r2SCAN+rVV10 run on adsorbed NO on TMS-capped α-cristobalite SiO₂(101), 2.4 O-TMS/nm² and 2.4 OH/nm², coverage 0.61 per nm², intact (remark: not checked against measurements; one of several forms of this termination; at best metastable, as a reacted form is lower in r2SCAN+rVV10) finished: adsorption energy (negative if bound) = -0.26 eV
RPBE-D3//r2SCAN+rVV10 run on aniline adsorbed on Si(111), with one H on each top Si atom, coverage 0.87 per nm², intact (remark: not checked against measurements) finished: adsorption energy (negative if bound) = -0.41 eV
r2SCAN+rVV10 run on adsorbed atomic H on an unpassivated amorphous HfO₂ surface, coverage 0.84 per nm² (remark: not checked against measurements; one small patch, and a learned potential made the glass) finished: adsorption energy (negative if bound) = -1.89 eV, adsorption energy relative to ½ H₂ = 0.44 eV